When ordered SrAl0.5In0.5Bi2 in P4/mmm ((1,1) superlattice) is calculated with DFT-r2SCAN, the theoretical bandgap is 0.0 eV.
We ran rSCAN on ordered RbAlAs0.5P0.5 in P2/m ((1,1) superlattice) (remark: doubtful: it includes the strain energy of another functional's geometry) and found that its ΔEf is -0.6 eV atom⁻¹.